Simulation summary

Compound & Space group & Theory & Result \\
\hline
Cs2MnICl6 & I4/mmm & r2SCAN+U+rVV10 shifted to the HSE06 gap & photon energy at which the direct absorption coefficient reaches 10 μm⁻¹ 1.56 eV; η_max of an ideal 0.5 μm thick solar cell (direct transitions only) 29.5 % \\
Rb3Ce2SnS6 & C2/m & r2SCAN+rVV10 & bulk modulus B 43 GPa \\